Crystal; Symmetry; Case; Theory; Remark; Highest phonon wavenumber at q = 0 (without LO–TO splitting) [cm^-1]
ScGaN2; P3m1; -; DFT-PBE; without LO-TO splitting; 601
Ag2CuAl; Pmm2; -; SevenNet-l3i5 (machine-learned potential); without LO-TO splitting; 222
ThAl; Cmcm; -; DFT-PBEsol; without LO-TO splitting; 350
FeMn3PtNi3; P-4m2; -; PET-OMat-S (machine-learned potential); without LO-TO splitting; 260
Ga3Al3As5Sb; P3m1; +2% biaxial strain in the (0001) plane; DFT-r2SCAN; without LO-TO splitting; 374
V4GeSn3; P2/m; -; PET-OMat-S (machine-learned potential); without LO-TO splitting; 333
Cs2Sn2Cl3I3; P-4m2; -; DFT-PBE; without LO-TO splitting; 169
β-FeSe; P4/nmm; -; rVV10; "not the ground state; doubtful; without LO-TO splitting"; 319
ScAlBN3; P3m1; -; PET-OMAD-S (machine-learned potential); without LO-TO splitting; 1030
Cu2CdZnO4; Pm; -; SevenNet-l3i5 (machine-learned potential); without LO-TO splitting; 524
TaNb3C3; R3m; -; DFT-PBE; without LO-TO splitting; 667
TiC; Fm-3m; on the lattice of HfC; PET-OMat-S (machine-learned potential); without LO-TO splitting; 279